First-principles data

According to PBEsol, tantalum ditelluride (space group Pa-3) (remark: doubtful: it includes the strain energy of another functional's geometry) has an energy relative to the 1T phase of 389.0 meV/atom.
At the HISS level, silicon ditelluride (space group P6<sub>3</sub>/mmc) (remark: doubtful: it includes the strain energy of another functional's geometry) shows an energy relative to the 1T phase of 317.7 meV/atom.
According to OFR2, 2H-VS2 (space group P63/mmc) (remark: doubtful: it includes the strain energy of another functional's geometry) has an energy relative to the 1T phase of -28.65 meV/atom.